DD-PBE0 on HSE06 geometries gives V(Ga)-In(Ga) in GaN (charge 0, spin 3/2, about Cs symmetry, nucleus: Ga with 4 N at 1.93 to 1.94 Å, 1.94 Å from the atom with the most spin) (remark: the isotropic part lacks core polarization) an isotropic ⁶⁹Ga hyperfine coupling a of -30.7 MHz and an axial ⁶⁹Ga hyperfine coupling b (A∥ = a + 2b) of 1.08 MHz.

DD-PBE0 on HSE06 geometries predicts that Ca on Ga's site in β-Ga2O3 (C2/m) (charge 0, spin 1/2, on the Ga site with 6 O at a mean 2.00 Å, about C1 symmetry, nucleus: Ga with 6 O at 1.94 to 2.07 Å, 2.07 Å from the atom with the most spin) (remark: the isotropic part lacks core polarization) has an isotropic ⁶⁹Ga hyperfine coupling a of -43.5 MHz and an axial ⁶⁹Ga hyperfine coupling b (A∥ = a + 2b) of -0.50 MHz.